{"compound": "MnP-type NiSi", "space_group": "Pnma", "system": "(110) top surface, current along [001], single crystal with fully diffuse surfaces", "method": "r2SCAN + a Boltzmann size-effect model", "remark": "not checked against measurements; its bulk resistivity comes from a calculation that missed its lab check", "thin-film resistivity at 295 K and 5 nm thickness [μΩ cm]": 18.5, "thin-film resistivity at 295 K and 10 nm thickness [μΩ cm]": 14.4, "thin-film resistivity at 295 K and 20 nm thickness [μΩ cm]": 12.1}
{"compound": "TiIrGe", "space_group": "#62", "system": "after r2SCAN structural relaxation, unit cell with b < a < c", "method": "LAK", "specific Sharvin conductance, (001) plane [×10¹⁵ S/m²]": 0.508, "specific Sharvin conductance, (100) plane [×10¹⁵ S/m²]": 0.373, "specific Sharvin conductance, (010) plane [×10¹⁵ S/m²]": 0.413, "specific Sharvin conductance, (110) plane [×10¹⁵ S/m²]": 0.388, "specific Sharvin conductance, (101) plane [×10¹⁵ S/m²]": 0.449, "specific Sharvin conductance, (011) plane [×10¹⁵ S/m²]": 0.450}